First-principles data

Within DFT (PBEsol), tetragonal VNbO₄ (vanadium niobium oxide) (space group #113) (biaxially strained by -2.4% in the (110) plane) is found to have a lattice strain Δd/d_0 of the (110) planes of 0.978 %.
tetragonal GeS2 (space group I-42d) (-1.5% biaxial strain in the (110) plane) was studied in DFT (PBEsol), where its lattice strain Δd/d_0 of the (110) planes equals 1.639 %.
tetragonal PbTiO3 (space group P4mm) (-1.2% biaxial strain in the (110) plane) was studied in DFT (PBE), where its lattice strain Δd/d_0 of the (110) planes equals 0.519 %.
Within DFT (PBEsol), tetragonal Ba₂RuNbO₆ (barium ruthenium niobium oxide) (space group #123) (biaxially strained by +1.5% in the (110) plane) is found to have a lattice strain Δd/d_0 of the (110) planes of -1.074 %.
tetragonal HfSnSi₂O₈ (space group #119) (biaxially strained by +1% in the (110) plane) was studied in DFT (PBE), where its lattice strain Δd/d_0 of the (110) planes equals -1.167 %.
bct Sn (space group I4/mmm) (-1.2% biaxial strain in the (110) plane) was studied in DFT (r2SCAN), where its lattice strain Δd/d_0 of the (110) planes equals 1.439 %.
Within DFT (r2SCAN), B11 TiAg (space group #129) (biaxially strained by +1.6% in the (110) plane) is found to have a lattice strain Δd/d_0 of the (110) planes of -2.221 %.
Within DFT (PBEsol), tetragonal TiCrN₂ (titanium chromium nitride) (space group #123) (biaxially strained by +2.4% in the (110) plane) is found to have a lattice strain Δd/d_0 of the (110) planes of -0.979 %.
CuAu-ordered Ga₂SbAs (biaxially strained by +1.6% in the (110) plane) was studied in DFT (PBE), where its lattice strain Δd/d_0 of the (110) planes equals -1.440 %.
tetragonal VMnP (vanadium manganese phosphide) (space group #129) (biaxially strained by +3% in the (110) plane) was studied in DFT (PBE) (remark: doubtful), where its lattice strain Δd/d_0 of the (110) planes equals -1.238 %.
Within DFT (PBE), tetragonal Al₂NP (space group #115) (biaxially strained by +1.6% in the (110) plane) is found to have a lattice strain Δd/d_0 of the (110) planes of -1.467 %.
Within DFT (r2SCAN), tetragonal Hf₃TiCN₃ (space group #99) (biaxially strained by -2% in the (110) plane) is found to have a lattice strain Δd/d_0 of the (110) planes of 0.880 %.
Within DFT (PBE), tetragonal CuZnS₂ (copper zinc sulfide) (space group #115) (biaxially strained by -1% in the (110) plane) is found to have a lattice strain Δd/d_0 of the (110) planes of 1.491 %.
Within DFT (PBE), tetragonal TaVTe₈ (tantalum vanadium telluride) (space group #89) (biaxially strained by +1.2% in the (110) plane) is found to have a lattice strain Δd/d_0 of the (110) planes of -0.522 %.
tetragonal Na₂MnGeS₄ (space group #121) (biaxially strained by -3.6% in the (110) plane) was studied in DFT (PBEsol), where its lattice strain Δd/d_0 of the (110) planes equals 2.962 %.
Within DFT (PBEsol), Sr2TiNbO6 (space group P4/mmm) (+1.6% biaxial strain in the (110) plane) is found to have a lattice strain Δd/d_0 of the (110) planes of -0.820 %.
MnCoAl2 (space group P4/mmm) (-1.2% biaxial strain in the (110) plane) was studied in DFT (PBEsol), where its lattice strain Δd/d_0 of the (110) planes equals 1.152 %.
T-lanthanum copper oxide (space group #139) (biaxially strained by +1.2% in the (110) plane) was studied in DFT (PBEsol), where its lattice strain Δd/d_0 of the (110) planes equals -1.197 %.
tetragonal SnSi₃ (tin silicide) (space group #115) (biaxially strained by +2% in the (110) plane) was studied in DFT (PBE), where its lattice strain Δd/d_0 of the (110) planes equals -1.609 %.
tetragonal Pb₂TiSnO₆ (lead titanium tin oxide) (space group #99) (biaxially strained by +1.2% in the (110) plane) was studied in DFT (PBEsol), where its lattice strain Δd/d_0 of the (110) planes equals -0.857 %.
Within DFT (PBEsol), Ba2HgFeS4 (space group P4/mmm) (+1% biaxial strain in the (110) plane) is found to have a lattice strain Δd/d_0 of the (110) planes of -0.513 %.
tetragonal HgZn₂Sn₃P₆ (mercury zinc tin phosphide) (space group #115) (biaxially strained by +2% in the (110) plane) was studied in DFT (PBE), where its lattice strain Δd/d_0 of the (110) planes equals -2.052 %.
Within DFT (PBE), KNaTa2O6 (space group P4/mmm) (-2.4% biaxial strain in the (110) plane) is found to have a lattice strain Δd/d_0 of the (110) planes of 1.682 %.
tetragonal RuNiAl₃ intermetallic (space group #107) (biaxially strained by -2% in the (110) plane) was studied in DFT (PBE), where its lattice strain Δd/d_0 of the (110) planes equals 1.326 %.
tetragonal NbZrSi₂O₈ (space group #119) (biaxially strained by +3% in the (110) plane) was studied in DFT (PBEsol), where its lattice strain Δd/d_0 of the (110) planes equals -3.897 %.
tetragonal Nb₆PtPd intermetallic (space group #123) (biaxially strained by -0.5% in the (110) plane) was studied in DFT (PBE), where its lattice strain Δd/d_0 of the (110) planes equals 0.534 %.
tetragonal Pt₂NiCu₉ intermetallic (space group #123) (biaxially strained by -3% in the (110) plane) was studied in DFT (LDA), where its lattice strain Δd/d_0 of the (110) planes equals 3.542 %.
Within DFT (PBEsol), anatase (titanium(IV) oxide) (biaxially strained by -1% in the (110) plane) is found to have a lattice strain Δd/d_0 of the (110) planes of 1.094 %.
Within DFT (PBEsol), tetragonal HfCoNiSi₂ (hafnium cobalt nickel silicide) (space group #119) (biaxially strained by +1.2% in the (110) plane) is found to have a lattice strain Δd/d_0 of the (110) planes of -0.968 %.
zircon gadolinium orthovanadate (biaxially strained by -2% in the (110) plane) was studied in DFT (PBE), where its lattice strain Δd/d_0 of the (110) planes equals 2.698 %.
LiCu3 (space group I4/mmm) (-0.5% biaxial strain in the (110) plane) was studied in DFT (PBE), where its lattice strain Δd/d_0 of the (110) planes equals 0.389 %.
Within DFT (PBEsol), tetragonal barium ferroniobate (space group #123) (biaxially strained by -1% in the (110) plane) (remark: not the ground state) is found to have a lattice strain Δd/d_0 of the (110) planes of 0.611 %.